Simulation summary

Formula; Case; Method; Remark; Result
the reaction cyclo[CCHCHCHCH]* → CHCHCHCHC* on Pt(111); -; optB88-vdW//rev-vdW-DF2; not checked against measurements; ΔE_rxn (species adsorbed separately) -0.46 eV
polar orthorhombic (Pca21) ZrO2 with La on 9.38% of the cation sites and V on 9.38% of the cation sites; zero external stress, single Zr26La3V3O64 SQS cell, concerted ferroelectric switching by O migration across the cation layers via Pbcm; HSE06 on r²SCAN+rVV10 geometries; "not checked against measurements; the polar phase is strongly distorted"; energy barrier for polarization reversal 136.1 meV per formula unit